Simulation summary

r2SCAN meta-GGA gives ZrVCo [Amm2, no. 38] a Drude plasma energy ħΩ_p of 1.40 eV, a root-mean-square Fermi velocity of 1.22 ×10⁵ m/s, an interconnect figure of merit ρλ of 34.3 ×10⁻¹⁶ Ω m², a minimum plasma energy ħω_p of 1.21 eV, a largest intraband plasma frequency of 1.62 eV and a product of resistivity and electron mean free path along the most favourable axis of 28.0 ×10⁻¹⁶ Ω m².